| crystal | case | functional | remark | mean ICOHP of the intact Pt–Pt back bonds before modification, for surface Pt bonded to 1 I of the added atoms [eV] | final-state average ICOHP of the unbroken back bonds to Pt of surface Pt atoms having 1 added I neighbors [eV] |
|---|---|---|---|---|---|
| I/Pt(111) with 11.2 I atoms nm⁻² adsorbed on the originally clean surface | 0.80 nm² supercell | r²SCAN+rVV10 | a rebuilt layer, which a real surface needn't reach; from a provisional projection; r2SCAN+rVV10's magnetism here may be an artefact | -1.08 | -1.06 |